Simulation summary

At the r2SCAN+rVV10 level, Sr14Sn3P12 in R3 shows an E(VB) − E(VB−1) of 0.08 eV.